Simulation summary

According to DFT-PBEsol, tetragonal GaAlIn10N12 [No. 121] has an energy of mixing from In5AlN6 and In5GaN6 in the P-4m2 structure of 0.213 meV/atom.